First-principles data

PbAg2Se2 [P-3m1]
functional: r2SCAN
me*: 0.15 m0

In2GaAuO6 [P-1]
functional: r2SCAN
me*: 0.25 m0

BaIn2SnO6 [R3]
functional: LDA
me*: 0.20 m0

CaBeGe [F-43m]
functional: LDA
me*: 0.39 m0